Simulation summary

Calculations on Mg3Hg3Se2Te4 [P3m1] with DFT-HSE06 yield a computed band gap of 0.76 eV. With WC, we obtain for indium monobismuthide [P$\bar{6}$m2] (uniaxial strain ε = -1% along [0001]) (remark: doubtful: the k-mesh, or the interpolation on it, may be too coarse) a N(E) within ~0.2 eV of E$_F$ of 0.555 states/eV per atom. Calculations on Hf4AlC3 [P63/mmc] with DFT (LDA) yield a N(E) within ~0.4 eV of E$_F$ of 0.232 states/eV per atom. Calculations on YMn2Al2 [I4/mmm] with DFT-PBEsol (remark: not the ground state) yield a magnetic moment of 0.94 μB/atom.